Compound; Case; Functional; Remark; (-2/-3) charge transition level above the VBM of In0.5Ga0.5As [eV]; (-2/-3) charge transition level below the CBM of In0.5Ga0.5As [eV]; (-2/-3) charge transition level above the VBM of amorphous Al2O3 [eV]; Energy from the -2/-3 transition level up to the amorphous Al2O3 CBM [eV]
near-interface V_In at the cation-terminated In0.5Ga0.5As(001)/Al2O3 interface; 0.3 Å in from the Al2O3-covered, cation-terminated bottom (001) surface of In0.5Ga0.5As, interface 2, site coordinated to 2 As and 3 O; HSE06; "one site in one model; one charge is only metastable; includes a wider rearrangement of the stack; this method missed its lab check"; 0.81; -0.29; 2.74; 2.70